## CdGa$_{2}$Se$_{2}$ [R-3m]
LDA results
ΔH$_{f}$: -0.3 eV/atom

## BeZn$_{3}$S$_{4}$ [P-43m]
r2SCAN+D3(BJ)-ATM results
remark: without LO-TO splitting
highest optical phonon frequency at Γ: 499 cm⁻¹